r²SCAN predicts that an O atom (bonded to 1 In and 2 Ga; 3.25 Å from the defect) at an O vacancy (charge 0; the missing O was bonded to 1 In, 1 Ga and 1 Zn; nearest metals Ga at 1.6 Å, Zn at 1.8 Å, In at 2.5 Å, Zn at 3.2 Å and Ga at 3.3 Å) in In-Ga-Zn oxide (amorphous, 1:2:1 metal atomic ratio) (remark: not checked against measurements; a learned potential made the glass; with the core hole its sign may differ) has an initial-state O 1s binding energy relative to the average for oxygen in the defect-free film of -0.08 eV and an O 1s BE shift (initial state only, same atom, defective minus pristine) of -0.29 eV. r²SCAN predicts that an O atom (bonded to 2 Ga and 1 Zn; 3.44 Å from the defect) at interstitial H (charge -1; as a hydroxyl; nearest metals Zn at 2.5 Å, Ga at 2.5 Å, Ga at 2.6 Å, Ga at 2.6 Å and Ga at 2.8 Å) in amorphous oxide of Ga and Zn in the atomic ratio 5:1 (remark: not checked against measurements; a learned potential made the glass; metals trap two of the electrons; without the cell's charged background, about 0.2 eV higher per unit of positive charge; with the core hole its sign may differ) has an initial-state O 1s binding energy relative to the average for oxygen in the defect-free film of -0.46 eV and an O 1s BE shift (initial state only, same atom, defective minus pristine) of 0.05 eV. r²SCAN predicts that an O atom (of a hydroxyl; neighbours In at 2.16 Å (which has 6 O), In at 2.27 Å (6 O), In at 2.32 Å (6 O); H at 0.991 Å; 0.99 Å from the defect) at interstitial H (charge -1; as a hydroxyl; nearest metals In at 2.5 Å, In at 2.7 Å, In at 2.7 Å, In at 2.7 Å and In at 2.8 Å) in amorphous oxide of In and Ga in the atomic ratio 2:1 (remark: not checked against measurements; a learned potential made the glass; metals trap two of the electrons, and in HSE06 such forms are almost never as stable as charge +1; includes a lasting rearrangement of the glass; without the cell's charged background, about 0.2 eV higher per unit of positive charge; with the core hole its sign may differ) has an initial-state O 1s binding energy relative to the average for oxygen in the defect-free film of 0.77 eV and an O 1s BE shift (initial state only, same atom, defective minus pristine) of 1.48 eV. r²SCAN predicts that an O atom (bonded to 1 In and 2 Ga; 3.41 Å from the defect) at interstitial H (charge +1; as a hydroxyl; nearest metals Ga at 2.4 Å, In at 2.5 Å, In at 2.8 Å, In at 2.9 Å and In at 3.0 Å) in In-Ga-Zn oxide (amorphous, 3:2:1 metal atomic ratio) (remark: not checked against measurements; a learned potential made the glass; without the cell's charged background, about 0.2 eV higher per unit of positive charge; with the core hole its sign may differ) has an initial-state O 1s binding energy relative to the average for oxygen in the defect-free film of 0.31 eV and an O 1s BE shift (initial state only, same atom, defective minus pristine) of 0.14 eV. r²SCAN predicts that an O atom (bonded to 1 In and 2 Zn; to 1 In and 3 Zn without the defect; 1.47 Å from the defect) at interstitial H (charge +1; as a hydroxyl; nearest metals Zn at 2.4 Å, Zn at 2.4 Å, Zn at 2.5 Å, Zn at 2.5 Å and In at 3.0 Å) in amorphous oxide of In and Zn in the atomic ratio 1:3 (remark: not checked against measurements; a learned potential made the glass; includes a lasting rearrangement of the glass; without the cell's charged background, about 0.2 eV higher per unit of positive charge; with the core hole its sign may differ) has an initial-state O 1s binding energy relative to the average for oxygen in the defect-free film of -0.30 eV and an O 1s BE shift (initial state only, same atom, defective minus pristine) of 0.13 eV. r²SCAN gives an O atom (bonded to 4 In; 3.91 Å from the defect) at an O vacancy (charge +2; the missing O was bonded to 3 In; nearest metals In at 2.3 Å, In at 2.3 Å, In at 2.4 Å, Zn at 3.1 Å and In at 3.6 Å) in amorphous oxide of In and Zn in the atomic ratio 2:1 (remark: not checked against measurements; a learned potential made the glass; without the cell's charged background, about 0.2 eV higher per unit of positive charge; with the core hole its sign may differ) an initial-state O 1s binding energy relative to the average for oxygen in the defect-free film of -0.02 eV and an O 1s BE shift (initial state only, same atom, defective minus pristine) of 0.19 eV. r²SCAN predicts that an O atom (bonded to 2 In and 1 Ga; to 2 In and 2 Ga without the defect; 3.47 Å from the defect) at interstitial H (charge +1; as a hydroxyl; nearest metals Ga at 2.4 Å, Ga at 2.5 Å, In at 2.6 Å, Ga at 2.9 Å and In at 3.3 Å) in amorphous oxide of In and Ga in the atomic ratio 1:2 (remark: not checked against measurements; a learned potential made the glass; includes a lasting rearrangement of the glass; without the cell's charged background, about 0.2 eV higher per unit of positive charge; with the core hole its sign may differ) has an initial-state O 1s binding energy relative to the average for oxygen in the defect-free film of -0.84 eV and an O 1s BE shift (initial state only, same atom, defective minus pristine) of -0.80 eV. r²SCAN predicts that an O atom (bonded to 2 In and 2 Zn; 3.34 Å from the defect) at an O vacancy holding two H (charge 0; as two H on metals; the missing O was bonded to 1 In, 1 Ga and 2 Zn; nearest metals Ga at 1.8 Å, Zn at 2.1 Å, In at 2.4 Å, Zn at 2.6 Å and Ga at 3.3 Å) in In-Ga-Zn oxide (amorphous, 1:1:4 metal atomic ratio) (remark: not checked against measurements; a learned potential made the glass; with the core hole its sign may differ) has an initial-state O 1s binding energy relative to the average for oxygen in the defect-free film of 0.10 eV and an O 1s BE shift (initial state only, same atom, defective minus pristine) of 0.08 eV.